Calculated properties

When a neutral In vacancy in luzonite-type In0.25Ga0.75As (supercell of 32 atoms) is calculated with r2SCAN, the mean outward relaxation of the nearest neighbours around the defect is -0.246 angstrom and the maximum host-atom displacement is 0.246 angstrom.
When 3C-AlN(1 1 0) (6.2 Å thick film) is calculated with RPBE, the E_surf is 2.02 J/m2.
When Pt-site Zn in L12 NiPt3 (8.33% Zn substitution) is calculated with PBEsol (remark: doubtful), the M_tot per cell is 4.068 μ_B.
When Mg2CdZnO4 in P3m1 is calculated with MACE-MPA-0 (machine-learned potential) (remark: without LO-TO splitting), the ω_max(Γ) is 567 1/cm.
We ran PBE+D3(BJ) on Mo-site Nb in TiMoS2Te2 in P-6m2 (11.1% Nb substitution) and found that its cell parameter a is 3.401 angstrom, its unit cell dimension c is 12.45 angstrom, its mean distance between the dopant and its 6 nearest neighbours is 2.750 angstrom and its per-atom volume change ΔV/V_0 is 0.279 %.
When B20 CoGe(0 0 1) (9.3 Å thick film) is calculated with PBE, the electron work function is 4.48 eV.
We ran PBE on a slab model of the (001) surface of PbS (about 15 Å thick, with tin in place of the outermost lead) and found that its electron affinity (EA) is 3.93 eV.
We ran HSE06@PBE on a neutral Al-on-Ga antisite in In2GaAlO6 in R3 (40-atom cell) and found that its calculated maximum gap around the Fermi energy is 3.435 eV and its calculated energy gap between occupied and unoccupied states is 3.435 eV.
When C-site B in CO2 in P3121 (1/9 substitution) is calculated with SevenNet-l3i5 (machine-learned potential), the substitutional energy is -4.09 eV.
We ran HSE06 on the (001) surface of TiO2(B) in C2/m (12.5 Å film) and found that its calculated minimum direct energy gap is 4.354 eV. In the lab, bulk TiO2 (anatase, I41/amd) shows a smallest direct gap of 3.5 eV.
When MgSnPb3Se3Te2 in Cm is calculated with PBE, the hole effective mass (harmonic mean over directions) is 0.196 m_e.
We ran PBEsol on Hf2TiZrO8 in P-42m and found that its highest Gamma-point phonon wavenumber of the calculated cell is 730.2 1/cm.
When W-site vanadium in ordered W0.5Mo0.5O3 in P4/nmm (1/4 substitution) is calculated with PBEsol, the cell parameter a is 5.277 angstrom, the unit cell dimension c is 7.965 angstrom, the mean distance between the dopant and its 5 nearest neighbours is 1.837 angstrom and the per-atom volume change ΔV/V_0 is -0.596 %.
We ran MACE-MPA-0 (machine-learned potential) on LaGe2NbO8 in I-4m2 and found that its elastic stiffness c44 is 48.07 GPa, its highest Gamma-point phonon wavenumber of the calculated cell is 829.7 1/cm, its Poisson's ratio (Hill) is 0.345, its isotropic aggregate V_P is 6.528 km s⁻¹, its v_t (polycrystal) is 3.173 km s⁻¹ and its elastic-constant Debye temperature T_D is 450.2 K.
When Ti2TaNbCo12 in I4/mmm is calculated with PW91 (remark: doubtful: it includes the strain energy of another functional's geometry), the formation energy is -0.23 eV per atom.
We ran PBE on ordered Zr0.5Ti0.5Si2(1 1 0) in F222 (6.4 Å thick film) and found that its electron work function is 3.97 eV.